First-principles data

With r2SCAN, we obtain for an In atom (bonded to 5 O; 2.58 Å from the defect) at interstitial H (charge +1; as a hydroxyl; nearest metals Zn at 2.3 Å, In at 2.6 Å, In at 2.8 Å, In at 2.9 Å and Zn at 3.2 Å) in amorphous In-Zn oxide (In:Zn = 1:2) (remark: such values missed their lab check, which had only other elements; a learned potential made the glass) a C_Q (e²qQ/h) of ¹¹⁵In of 200 MHz and a quadrupole asymmetry parameter η of 0.60. With r2SCAN+rVV10//rev-vdW-DF2, we obtain for acac* + HCOOH* → Hacac* + HCOO* on Rh(111) (Hacac: acetylacetone (enol), acac: acetylacetonate) (remark: the same calculation in rev-vdW-DF2 missed its lab check; the slab's lower magnetic state isn't used) an E_act vs. separately adsorbed reactants of 0.02 eV. With B2GP-PLYP-D3(BJ)//ωB97X-D3(BJ), we obtain for the gas-phase dissociative electron attachment e⁻ + MoCpH2 → MoCpH + H⁻ (remark: not checked against measurements; a ground state's spin is unsure) a thermochemical threshold at 0 K of 2.14 eV. Calculations on the reaction Ti-O + HF → Ti-F + H-O of one molecule with one Ti-O bond in amorphous TiO2 (at one 1.79 Å bond picked for a low product, with the attacked Ti bonded to 5 O, and the leaving O to 2 Ti at an angle of 138° to the bond) with PBE0-D3(BJ) on r2SCAN+rVV10 geometries (remark: barely checked against measurements; a learned potential made the glass; other bonds change too; probably about 0.2 eV too low, to judge by coupled cluster on molecules; the search is unsure in glasses with a metal; the attacked bond doesn't fully break) yield a saddle-point energy (isolated molecule + pristine glass taken as zero) of 0.43 eV and a ΔE‡ relative to the molecule's lowest minimum beside the bond of 0.64 eV. With r2SCAN, we obtain for the B(Si)-Hf(Si) complex in beta-Si3N4 (P63/m, no. 176) (charge -1, C1 but nearly Cs symmetry, atom: the defect's B, with 4 N as neighbours) an on-site force constant along the stiffest axis (all other atoms fixed) of 26.7 eV/Å², an intermediate principal value of the onsite force-constant tensor Φii (all other atoms clamped) of 23.3 eV/Å² and an on-site IFC (softest axis, other atoms fixed) of 11.2 eV/Å². With DD-PBE0, we obtain for an O vacancy occupied by two H in amorphous In-Ga-Zn oxide with In:Ga:Zn = 4:2:3 (Fermi level at the conduction band minimum (CBM), statistics over 6 possible electron trap sites) (remark: a learned potential made the glass; not checked against measurements) a fraction of sites with thermodynamically stable charge state +2 of 100 %. Calculations on a-SiO2/a-InGaZnO4 interface with a nearby oxygen vacancy (2.2 Å into the amorphous InGaZnO4 from interface 2, total charge 0, reaction: the O vacancy + H2 → 2 H on its cations) with r2SCAN+rVV10 (remark: one path at one site in one model; an end point may not be fully relaxed; not checked against measurements) yield an initial-state energy relative to the isolated neutral site and gas-phase H2 of 0.49 eV and a ΔETS vs. neutral site + H2(g) of 1.37 eV. With r2SCAN, we obtain for a Zn atom (bonded to 5 O; 2.86 Å from the defect) at interstitial H (charge -1; as a hydroxyl; nearest metals Zn at 2.5 Å, Zn at 2.6 Å, In at 2.7 Å, In at 2.8 Å and Zn at 2.9 Å) in amorphous In-Ga-Zn oxide (In:Ga:Zn = 1:1:4) (remark: such values missed their lab check; a learned potential made the glass; it may ionize in a larger cell; metals trap two of the electrons, and in HSE06 such forms are almost never as stable as charge +1) a ⁶⁷Zn NQCC (C_Q) of -10.0 MHz and a quadrupole asymmetry parameter η of 0.48. With r2SCAN, we obtain for a Zn atom (with a share of the trapped electrons; neighbours O at 1.97, 1.99 and 2.17 Å; nearest metal Ga at 2.66 Å; 1.49 Å from the defect) at an O vacancy (charge 0; the missing O was bonded to 1 Ga and 2 Zn; nearest metals Zn at 1.5 Å, Ga at 1.7 Å, Zn at 1.9 Å, Zn at 3.2 Å and Zn at 3.5 Å) in amorphous InGaZnO4 generated with a cooling rate of 3 K/ps (remark: a learned potential made the glass) a sphere-projected s population difference for the same atom (defective minus defect-free) of 0.05. With LC-ωPBE-D3(BJ)/SMD//B3LYP-D4, we obtain for NH4⁺-assisted Si–O cleavage by aqueous HF2⁻ in the Si(OSiH3)2(OH)-OSiH3 model of SiO2 (3 more waters included explicitly, 1 mol dm⁻³ etchant with its components already associated, proceeds associatively) (remark: this method missed its lab check) a Gibbs energy of activation at 25 °C taken as the largest increase from the reactants or any preceding minimum of 61.0 kJ mol⁻¹ and a decadic logarithm of the Eyring–Polanyi rate per bond in s⁻¹ at 25 °C with the pre-formed etchant complex at 1 mol dm⁻³ of 2.1. Calculations on the reaction SnH4(g) → SnH3* + H* (dissociative adsorption) at neighbouring atoms of two dimers in one row (bare Si and bare Si) on 2×1-reconstructed clean Si(001) (A = 2.36 nm² per surface cell) with rev-vdW-DF2//r2SCAN+rVV10 (remark: r2SCAN+rVV10 missed its lab check on barriers; a barrierless path may exist; a state with two lone dangling bonds may have a lower, spin-polarized form) yield an activation energy from the adsorbed state of 0.09 eV, an apparent activation energy (TS relative to the separated reactants) of -0.52 eV and a barrier for the reverse reaction of 1.52 eV. Calculations on perovskite CaTiO3 with 1 Ca vacancy and 1 O vacancy in 8 formula units (lowest arrangement found, stress-free, space group P1) with r2SCAN+rVV10 (remark: not checked against measurements; functionals give different space groups) yield a proportion of the valence band edge derived from oxygen states of 0.95, a relative contribution of Ti orbitals to the CB edge of 0.94 and a relative contribution of O orbitals to the CB edge of 0.05. With PBEsol + Boltzmann transport with electron-phonon scattering, we obtain for CuAu3 (Pm-3m) (remark: the same calculation in r2SCAN missed its lab check) a phonon-limited electrical resistivity at 295 K of 4.85 μΩ-cm and a phonon-limited electron mean free path at 295 K, calculated as ρλ divided by the phonon-limited resistivity of 22.5 nm. With optB88-vdW//rev-vdW-DF2, we obtain for CH2 on Al/Ni-terminated NiAl(110) with 8.5 preadsorbed CH3 per nm² (in-plane cell area 0.94 nm²) (remark: the same calculation in rev-vdW-DF2 missed its lab check on clean surfaces; the layer rearranges into a higher form than its reference, and a lower one may exist) a formation energy ΔEf with respect to gaseous CH4 and H2 of 2.08 eV and a ΔE_ads relative to the clean surface (positive = weaker adsorption) of 0.58 eV. With ωB97M-V//ωB97X-D3(BJ), we obtain for gaseous RhCl2(OH) (name: dichloro(hydroxo)rhodium) (remark: a ground state's spin is unsure) a Rh 4d character of the vertically ionized orbital of 56 %, a Cl 3p character of the vertically ionized orbital of 35 %, an O 2p character of the vertically ionized orbital of 9 % and a root-mean-square radius of the orbital emptied on vertical ionisation of 1.7 Å. Calculations on Ruddlesden-Popper Sr2TiO4 with 1 Sr replaced by Ca per 4 formula units (stress-free, space group Cm, the ideal Ruddlesden-Popper cell's axes a ≤ b) with r2SCAN+rVV10 (remark: not checked against measurements; the cell is polar, so this may be a frozen ferroelectric's response; includes local shifts around the defects) yield an ionic polarization calculated from formal charges of 3.6 μC/cm2.